Calculated properties

## Si2N2O (space group Cmc21), N on O's site next to O on N's site
PBE0 results
(+/0) level relative to the valence band maximum: 1.51 eV
(0/2-) level relative to the valence band maximum: 5.42 eV

## 4H-SiC, complex formed by P at the Si position and Cl at the C position
HSE results
acceptor ionization energy (0/-): 3.12 eV
(0/-) level's depth below the conduction band minimum: 0.02 eV

## β-Cs₂I₄O₁₁, C at the O position, on the 4e position, fractional coordinates 0.06, 0.75, 0.72
HSE results
(+/0) level relative to the valence band maximum: 1.80 eV
donor ionization energy (+/0): 2.53 eV
acceptor ionization energy (0/-): 2.66 eV
(0/-) level's depth below the conduction band minimum: 1.67 eV
(-/2-) level relative to the valence band maximum: 2.74 eV
(-/2-) level's depth below the conduction band minimum: 1.59 eV

## Li2HfO3 (space group C2/c), Li vacancy, site 4e at 0 0.92 0.25
r2SCAN with HSE06 band edges results
remark: further charges may be stable
acceptor ionization energy (0/-): 1.14 eV
(0/-) level's depth below the conduction band minimum: 4.87 eV

## Ag₃P₁₁ (space group No. 8), C at the P position, site 4b, x/a = 0.33, y/b = 0.28, z/c = 0.27
r2SCAN with HSE06 band edges results
acceptor ionization energy (0/-): 0.04 eV
(0/-) level's depth below the conduction band minimum: 1.40 eV

## beta-Si₃N₄, complex formed by O at the N position and O at the N position
HSE results
(2+/0) level relative to the valence band maximum: 3.06 eV
(2+/0) level's depth below the conduction band minimum: 2.72 eV

## LaTa₃O₉ (space group No. 62), W at the Ta position, Wyckoff site 4a, x = 0, y = 0, z = 0
DD-RSH-CAM results
remark: further charges may be stable
(+/0) level relative to the valence band maximum: 3.29 eV
donor ionization energy (+/0): 1.99 eV
acceptor ionization energy (0/-): 3.89 eV
(0/-) level's depth below the conduction band minimum: 1.39 eV
(-/2-) level relative to the valence band maximum: 4.66 eV
(-/2-) level's depth below the conduction band minimum: 0.62 eV

## beta-RuP₄, O at the P position, lattice site 2i, frac. coords [0.27, 0.43, 0.45]
HSE results
(+/0) level relative to the valence band maximum: 1.01 eV
donor ionization energy (+/0): 0.91 eV
acceptor ionization energy (0/-): 1.47 eV
(0/-) level's depth below the conduction band minimum: 0.45 eV